Computed values

| Compound | Case | Method | Remark | E(initial) w.r.t. isolated passivated site (q = 0) + gas-phase H2O [eV] | TS energy vs. isolated neutral passivated site + H2O(g) [eV] | ΔE of the final state (reference: passivated site alone at q = 0 and free H2O) [eV] |
|---|---|---|---|---|---|---|
| threefold-coordinated Si atom with one dangling bond and three O neighbours, near the interface between SiO2 and Si0.75Ge0.25(110) strained to the Si lattice | 4.3 Å into the amorphous SiO2 from interface 2, total charge 0, reaction: Si-H + H2O → Si-OH + H2 | RPBE | one path at one site in one model; may include a change elsewhere in the stack; not checked against measurements | 1.11 | 1.89 | -0.07 |
| O_3≡Si• defect near the SiO2/Si(001) interface (model 2) | 2.6 Å into the amorphous SiO2 from interface 1, total charge 0, reaction: Si-Cl + H2O → Si-OH + HCl | RPBE | one path at one site in one model; not checked against measurements | 0.26 | 1.51 | -0.33 |